DFT results

Ca3 Hg2 (P4/mbm, tetragonal)
functional: AM05
atomic volume: 27.8 Å3/atom

Cu1 W1 (P4/nmm, tetragonal)
functional: r²SCAN
remark: without LO-TO splitting
top zone-centre optical mode: 225 cm^-1